We ran r2SCAN+U on Rb2CoSi3O9 (P-1) (remark: the magnetic order is undecided) and found that its highest magnetic moment on any atom is 0.98 Bohr magnetons, its magnetisation μ_0M is 0.06 T and its energy gain of the FM state over the most stable alternative spin configuration is 0.3 meV per magnetic atom. We ran r2SCAN+U on orthorhombic MoO3 (molybdenum(VI) oxide) (Pna21, no. 33) and found that its ρ is 4.20 g cm⁻³ and its energy relative to the most stable decomposition products is 11 meV/atom. When MoO3 (orthorhombic, Pnma) is measured, the density is 4.692 g/cm³. We ran r2SCAN+rVV10 on CdZnTeSe (R3m) and found that its formation energy per atom is -0.64 eV per atom. We ran r2SCAN+rVV10 on alpha-strontium germanate and found that its ρ is 4.39 g cm⁻³, its energy relative to the most stable decomposition products is 11 meV/atom and its atomization energy per atom is 5.47 eV per atom. Experiment gives SrGeO3 (triclinic, P-1) a density of 4.47 g/cm³ (direct density measurement).